Simulation summary

r²SCAN+rVV10 run on Ru on Pd(110) in pseudomorphic registry finished: biaxial misfit strain (positive if stretched) (against fcc (110) at the same volume per atom) = 3.2 %